First-principles data

HSEsol run on Y3TiO6 in No. 146 finished: maximum spin magnetic moment on a single atom = 0.746 Bohr magnetons, formation energy referenced to the R-3c phases of Ti2O3 and Y2O3 = 26.37 meV/atom
PBEsol+SOC run on gadolinium pyrosilicate in No. 12 (remark: doubtful) finished: maximum spin magnetic moment on a single atom = 6.742 Bohr magnetons, maximum absolute m_orb over all atomic sites = 0.015 Bohr magnetons
MGGAC run on nickel oxide in No. 166 finished: maximum spin magnetic moment on a single atom = 1.615 Bohr magnetons [lab value: ordered moment = 1.8 μB (NaCl type, rhombohedrally distorted, for Ni)]
r2SCAN run on Tl2MnBr6 in No. 225 finished: maximum spin magnetic moment on a single atom = 3.161 Bohr magnetons
DD-RSH-CAM run on La2NiPtO6 in No. 12, Cr-on-Ni substitution, sublattice concentration 1/4 (remark: not the ground state; doubtful: differences from other cells or methods may come from unequal k-meshes, smearings or other settings) finished: maximum spin magnetic moment on a single atom = 2.857 Bohr magnetons
PBEsol run on tetragonal perovskite strontium hafnate, Ir-on-Sr substitution, sublattice concentration 1/6 (remark: doubtful) finished: maximum spin magnetic moment on a single atom = 1.926 Bohr magnetons
HISS run on VMn3Te8 in No. 166, sheet, 2-layer-thick film finished: maximum spin magnetic moment on a single atom = 4.098 Bohr magnetons
r2SCAN run on Mg3NiO4 in No. 221 finished: maximum spin magnetic moment on a single atom = 1.572 Bohr magnetons
r2SCAN+D3(BJ)-ATM run on Sr4IrO6 in No. 167 finished: maximum spin magnetic moment on a single atom = 0.517 Bohr magnetons
SCAN+rVV10 run on Y2NCl3 in No. 60, neutral Cl monovacancy (8-fold site), 24-atom supercell finished: maximum spin magnetic moment on a single atom = 0.100 Bohr magnetons
N12 run on neptunium tribromide in No. 176 finished: maximum spin magnetic moment on a single atom = 3.959 Bohr magnetons
r2SCAN run on Cs2RuF2I2Br2 in Fmmm finished: maximum spin magnetic moment on a single atom = 1.654 Bohr magnetons